When a silicon interstitial in 4H-SiC (4H polytype, charge +4, C3v symmetry, atom: the defect's Si, with 4 C and 6 Si as neighbours) is calculated with DFT (r2SCAN), the single-atom (Einstein) wavenumber (stiffest axis, with all other atoms held) is 563 cm-1, the single-atom (Einstein) wavenumber (middle axis, with all other atoms held) is 560 cm-1 and the single-atom (Einstein) wavenumber (softest axis, with all other atoms held) is 559 cm-1. We ran DFT (r2SCAN) on N on Si's site next to S on Si's site in diamond cubic Si [Fd-3m] (charge 0, C3v symmetry, atom: the defect's S, with 3 Si as neighbours) and found that its single-atom (Einstein) wavenumber (stiffest axis, with all other atoms held) is 265 cm-1, its single-atom (Einstein) wavenumber (middle axis, with all other atoms held) is 262 cm-1 and its single-atom (Einstein) wavenumber (softest axis, with all other atoms held) is 208 cm-1.